At the RPBE at r2SCAN's lattice level, the complex formed by substitutional Cl on the C site and O at an interstitial site in 4H-SiC (4H structure, net charge +1, Cs-symmetric geometry) (remark: the structure may be metastable in r2SCAN; may depend on the cell's size and k-points) shows a ⟨d(O–Si)⟩ over 2 Si neighbors of the defect O of 1.662 Å.